Compound & Symmetry & Method & Result \\
\hline
Cd₈S₂Te₃Se₃ & P1 & PBEsol & highest zone-centre vibration of the computed cell 266.2 cm⁻¹; energy of mixing from Cd4SSe3 and Cd4STe3 in the Pmn21 structure 5.188 meV/atom; hole mass (harmonic mean over directions) 0.196 m_e \\
strontium platinum copper phosphide Sr₂PtCuP₂ & Amm2 & PBEsol & highest zone-centre vibration of the computed cell 343.1 cm⁻¹ \\
MoAu₅ intermetallic & P2/m & EAM (force field) & highest zone-centre vibration of the computed cell 146.1 cm⁻¹ \\
C3Si5 & I-42m & r2SCAN & highest zone-centre vibration of the computed cell 734.0 cm⁻¹ \\
francium cesium platinum hydride FrCs₃Pt₂H₄ & Amm2 & r2SCAN & highest zone-centre vibration of the computed cell 1985 cm⁻¹; energy of mixing from Fr2PtH2 and Cs2PtH2 in the I4/mmm structure 0.593 meV/atom \\
K3Ag3P2 & R-3m & PBEsol & highest zone-centre vibration of the computed cell 322.1 cm⁻¹ \\
Na₂HgBrCl₃ & Amm2 & r2SCAN & highest zone-centre vibration of the computed cell 201.4 cm⁻¹; energy of mixing from Na2HgBr4 and Na2HgCl4 in the Cmmm structure -7.448 meV/atom \\
gallium indium phosphide GaInP₂ & C2/m & r2SCAN & highest zone-centre vibration of the computed cell 462.9 cm⁻¹ \\
MgHfIrIn intermetallic & F4̄3m & HSE06 & highest zone-centre vibration of the computed cell 307.0 cm⁻¹ \\
GaAlBSb₃ & Cm & PET-OMat-S (machine-learned potential) & highest zone-centre vibration of the computed cell 520.6 cm⁻¹ \\
GeSeTe & P2₁/m & rVV10 & highest zone-centre vibration of the computed cell 212.0 cm⁻¹ \\
SiGe₃S₈ & I4̄2m & LDA & highest zone-centre vibration of the computed cell 585.9 cm⁻¹; energy of mixing from GeS2 and SiS2 in the P42/nmc structure -0.142 meV/atom \\
SnGe3Se2STe & Pm & rVV10 & highest zone-centre vibration of the computed cell 254.8 cm⁻¹; energy of mixing from SnGe3Se3Te and SnGe3S3Te in the Pm structure 3.699 meV/atom; hole mass (harmonic mean over directions) 0.618 m_e \\
strontium calcium sulfide Sr₂CaS₃ & P3̄m1 & PBEsol & highest zone-centre vibration of the computed cell 288.9 cm⁻¹ \\
Al3In5 & Amm2 & PET-MAD-S 1.6 (machine-learned potential) & highest zone-centre vibration of the computed cell 188.7 cm⁻¹ \\
B₂PN & Amm2 & vdW-DF3-opt2 & highest zone-centre vibration of the computed cell 1240 cm⁻¹ \\